Simulation summary

Ag2H (P-3m1) | DFT-LDA | unit-cell parameter a: 2.891 Å | length of lattice vector c: 4.828 Å | crystal density: 10.30 g/cm3 | avg. NN distance r$_{NN}$: 2.095 Å